DFT results

compound; symmetry; theory; remark; result
Ti2MnPt2CuAl2; P-4m2; PBEsol; -; V/N 13.8 Å³/atom
Pb4CdSeTe4; I4/mmm; PBEsol; doubtful; hole effective mass m_h* harmonically averaged over directions 0.138 m_e
uranium palladium carbide (U2PdC2); I4/mmm; HSE06; doubtful; V/N 16.4 Å³/atom
titanium selenide (TiSe5); Cmcm; r2SCAN+rVV10; -; V/N 24.4 Å³/atom